Ba1 S3 (Aea2), +2.4% [010] uniaxial strain, lateral dimensions fixed / DFT (PBEsol) (remark: without LO-TO splitting) / highest phonon wavenumber at q = 0 (without LO–TO splitting): 469 1/cm